Calculated properties

Nickel substituting for platinum in Nb₂Mn₃Pt (R3̄m) (sublattice concentration 1/4) was studied in vdW-DF3-opt1, where its average DOS within approximately ±0.4 eV of the Fermi level equals 1.101 states/eV per atom. Neutral antisite chromium on the molybdenum sublattice in MoCr₂ (P6₃/mmc) (supercell of 36 atoms) was studied in r2SCAN (remark: doubtful), where its average DOS within approximately ±0.4 eV of the Fermi level equals 1.166 states/eV per atom, its spin polarisation near the Fermi level equals 1.98 %, its total spin moment ms of the cell equals 3.707 μ_B and its largest atomic spin magnetic moment equals 2.885 μ_B. Within LDA, Ti2Te (I4/mmm) is found to have an average DOS within approximately ±0.4 eV of the Fermi level of 0.925 states/eV per atom. α-TiAu was studied in r2SCAN+SOC, where its average DOS within approximately ±0.4 eV of the Fermi level equals 0.531 states/eV per atom. Tungsten substituting for titanium (site 2 of 3) in ordered Hf₀.₂₅Ti₀.₇₅N (C2/m) (sublattice concentration 1/18) was studied in HSE06, where its average DOS within approximately ±0.4 eV of the Fermi level equals 0.314 states/eV per atom. ordered Ni₂BiSbAs₀.₅P₁.₅ (P1) was studied in HSE06, where its average DOS within approximately ±0.4 eV of the Fermi level equals 0.259 states/eV per atom. A neutral titanium vacancy (6-fold site) in Ti₅Pt₃ (P4̄m2) (supercell of 32 atoms) was studied in PBEsol, where its average DOS within approximately ±0.4 eV of the Fermi level equals 0.879 states/eV per atom. Within v2-sregTM, CaCd2 (P63/mmc) is found to have an average DOS within approximately ±0.4 eV of the Fermi level of 0.496 states/eV per atom.